ReUB4 (Cmmm, orthorhombic)
functional: r2SCAN
density: 12.55 g/cm³
energy above competing phases: -14 meV/atom
states at Fermi level: 0.33 per eV per atom

TiTcSi (P-62m)
functional: r2SCAN
volume: 14.2 Å³/atom

PdNa2I4 (P2_1/m, monoclinic), nonmagnetic calculation
functional: r²SCAN+rVV10
volume: 36.3 Å³/atom

UAgF6 (P4_2/m, tetragonal)
functional: PBEsol
density: 6.45 g/cm³

InAgS2 (R32, rhombohedral)
functional: PBE
density: 3.80 g/cm³
energy above competing phases: 89 meV/atom
cohesive energy: 3.09 eV/atom
lab value: InAgS2 (chalcopyrite, I-42d): density 5 g/cm³ (low-temperature form)

Tl4GeTe4 (P2_1, monoclinic), nonmagnetic calculation
functional: r²SCAN+rVV10
energy of formation: -0.25 eV/atom

Li4CuZnO4 (Pmm2)
functional: r2SCAN
energy of formation: -1.61 eV/atom

Fe5Na2O8 (P2/m, monoclinic)
functional: r2SCAN
density: 4.77 g/cm³
cohesive energy: 4.84 eV/atom
states at Fermi level: 0.142 per eV per atom

PtRb2Br5 (I4/mmm, tetragonal)
functional: HSEsol
net moment: 0.00 μB/atom

Al6CoEuLa (F-43m, cubic)
functional: PBE
computed band gap: 0.00 eV

V2KRbH6 (P-6m2, hexagonal)
functional: r²SCAN+rVV10
largest atomic moment: 1.66 μB
magnetisation: 0.00 T
lead of parallel spins over the best other order: -339 meV per magnetic atom

Zn2Ag2Ba3Sb4 (P-3m1, trigonal)
functional: HSE06
computed band gap: 0.00 eV

rock-salt TlBr (Fm-3m)
functional: PBE
net moment: 0.00 μB/atom

InSbS3 (Pnma, orthorhombic)
functional: the RPA on formation and cohesion (on PBEsol's orbitals)
cohesive energy by the RPA: 3.13 eV per atom
formation energy by the RPA: -0.51 eV per atom

TiAlAc2O6 (I4/mmm, tetragonal)
functional: HSE06
computed least direct gap: 2.12 eV
density: 8.56 g/cm³

FeCr4B3 (I4/mcm, tetragonal)
functional: r2SCAN
energy of formation: -0.28 eV/atom